At the PBE level, a (110) slab of tungsten (W) in Im$\bar{3}$m (thickness t = 13.4 Å) shows a density of states within about 0.2 eV of the Fermi level of 0.612 states/eV per atom.

According to PBE, a (010) slab of Co1 Fe3 in Cmmm (thickness t = 4.0 Å) has a density of states within about 0.2 eV of the Fermi level of 0.952 states/eV per atom, a spin polarisation near the Fermi level of -43.15 % and a largest spin moment on one atom of 2.628 μB.

According to revPBE, a (10$\bar{1}$0) slab of hexagonal close-packed palladium (thickness t = 4.8 Å) has a density of states within about 0.2 eV of the Fermi level of 1.904 states/eV per atom.

According to WC, a thin film exposing the (0001) face of cobalt (Co) (around 14 angstroms thick, outermost cobalt swapped out for iridium) has a density of states within about 0.2 eV of the Fermi level of 1.059 states/eV per atom, a spin polarisation near the Fermi level of -25.89 % and a largest spin moment on one atom of 1.707 μB.

At the PBE level, ordered Zr$_{0.5}$Ti$_{0.5}$Si in P2$_{1}$/m shows a density of states within about 0.2 eV of the Fermi level of 0.294 states/eV per atom.

At the PBE level, a (010) slab of Cu1 Sc1 in Cmcm (thickness t = 4.9 Å) shows a density of states within about 0.2 eV of the Fermi level of 1.139 states/eV per atom.

According to PBEsol, the (100) surface of CuSe2 in Pnnm (12.4 Å film) has a density of states within about 0.2 eV of the Fermi level of 0.480 states/eV per atom.

According to PW91, a thin film exposing the (100) face of Ni3 Pd2 (slab thickness ca. 7 Å, Miller indices {211} referred to the underlying cubic lattice) has a density of states within about 0.2 eV of the Fermi level of 1.672 states/eV per atom, a spin polarisation near the Fermi level of -78.47 % and a largest spin moment on one atom of 0.813 μB.

At the PBE level, a (10$\bar{1}$0) slab of Ge1 Pd1 Ti1 in P$\bar{6}$2m (thickness t = 9.6 Å) shows a density of states within about 0.2 eV of the Fermi level of 0.912 states/eV per atom.

According to r2SCAN, the (110) surface of Mo in Im-3m (11.1 Å film) has a density of states within about 0.2 eV of the Fermi level of 0.720 states/eV per atom.

At the r2SCAN level, the (100) surface of η2-AlCu in C2/m (10.9 Å film) (remark: doubtful) shows a density of states within about 0.2 eV of the Fermi level of 0.343 states/eV per atom.

At the PBEsol level, CsCl-type VMn shows a density of states within about 0.2 eV of the Fermi level of 0.380 states/eV per atom and a mean Fermi velocity of 4.807 10⁵ m/s.

At the PBEsol level, a (110) slab of Al2 Co1 Ni1 in P4/mmm (thickness t = 6.0 Å) shows a density of states within about 0.2 eV of the Fermi level of 0.694 states/eV per atom.

At the r2SCAN level, a thin film exposing the (111) face of iron (Fe) (around 7 Å in thickness) shows a density of states within about 0.2 eV of the Fermi level of 0.740 states/eV per atom, a spin polarisation near the Fermi level of -63.80 % and a largest spin moment on one atom of 2.966 μB.

According to PBEsol, orthorhombic platinum silicide has a density of states within about 0.2 eV of the Fermi level of 0.223 states/eV per atom.

According to PBE+D3(BJ), the (100) surface of Li3Mg2 in C2/m (21.6 Å film) has a density of states within about 0.2 eV of the Fermi level of 0.497 states/eV per atom.

According to PW91, a (111) slab of fcc copper (thickness t = 10.3 Å) has a density of states within about 0.2 eV of the Fermi level of 0.314 states/eV per atom.

According to r2SCAN, Ge2 La1 Pd2 in I4/mmm has a density of states within about 0.2 eV of the Fermi level of 0.516 states/eV per atom.

According to PBE, nickel monosilicide (NiSi) in Pmmn has a density of states within about 0.2 eV of the Fermi level of 0.271 states/eV per atom and a mean Fermi velocity of 5.852 10⁵ m/s.

At the PBEsol level, a (111) slab of bcc indium (thickness t = 9.9 Å) (remark: doubtful) shows a density of states within about 0.2 eV of the Fermi level of 0.375 states/eV per atom.

According to PBE, a (010) slab of C1 N2 Ta3 in Amm2 (thickness t = 4.6 Å) has a density of states within about 0.2 eV of the Fermi level of 1.056 states/eV per atom.

According to PBEsol, a (100) slab of O4 Ti1 V1 in P$\bar{4}$2$_{1}$m (thickness t = 9.1 Å) (remark: doubtful) has a density of states within about 0.2 eV of the Fermi level of 0.228 states/eV per atom and a spin polarisation near the Fermi level of 97.35 %.

According to PBE, C1 Mo3 N1 Ti1 in Imm2 has a density of states within about 0.2 eV of the Fermi level of 0.506 states/eV per atom.

According to PBEsol, a (11$\bar{2}$0) slab of WC-type vanadium nitride in P$\bar{6}$m2 (thickness t = 5.4 Å) has a density of states within about 0.2 eV of the Fermi level of 0.762 states/eV per atom.

According to PBE, B1 Co1 Fe1 in Fmmm has a density of states within about 0.2 eV of the Fermi level of 0.722 states/eV per atom, a spin polarisation near the Fermi level of -21.31 % and a largest spin moment on one atom of 1.947 μB.

According to WC, a (001) slab of fcc nickel (thickness t = 8.7 Å) has a density of states within about 0.2 eV of the Fermi level of 1.663 states/eV per atom, a spin polarisation near the Fermi level of -78.75 % and a largest spin moment on one atom of 0.748 μB.

According to PBEsol, a (0001) slab of corundum vanadium(III) oxide (thickness t = 9.5 Å) has a density of states within about 0.2 eV of the Fermi level of 0.627 states/eV per atom and a spin polarisation near the Fermi level of 21.48 %.

At the PBEsol level, a (11$\bar{2}$0) slab of Au1 Pd2 Sn2 in P3m1 (thickness t = 4.4 Å) (remark: doubtful) shows a density of states within about 0.2 eV of the Fermi level of 0.508 states/eV per atom.

At the PBEsol level, the (311) surface of Au in Fm-3m (3.7 Å film) shows a density of states within about 0.2 eV of the Fermi level of 0.373 states/eV per atom.

At the LDA level, the (0001) surface of α-Zr in P63/mmc (15.4 Å film) shows a density of states within about 0.2 eV of the Fermi level of 1.295 states/eV per atom.

According to PBEsol, a (100) slab of Au2 Cd1 Ge2 Na1 in Imm2 (thickness t = 8.6 Å) (remark: doubtful) has a density of states within about 0.2 eV of the Fermi level of 0.265 states/eV per atom.

According to LDA, a (001) slab of pyrite palladium diselenide (thickness t = 9.4 Å) has a density of states within about 0.2 eV of the Fermi level of 0.414 states/eV per atom.